HSE06 hybrid DFT gives RbZnInAs2 (space group C2/m) a theoretical largest gap near EF of 1.011 eV and a theoretical HOMO-LUMO energy gap ΔEHL of 1.011 eV.